* calcium fluoride in Fm-3m, cubic fluorite phase, [111] tensile loading, zero lateral and shear stresses: RPBE σ_true (tension, ε = 1%) 0.58 GPa, σ_true (tension, ε = 2.5%) 1.35 GPa, σ_true (tension, ε = 5%) 2.29 GPa, σ_true (tension, ε = 7.5%) 2.85 GPa, σ_true (tension, ε = 10%) 3.14 GPa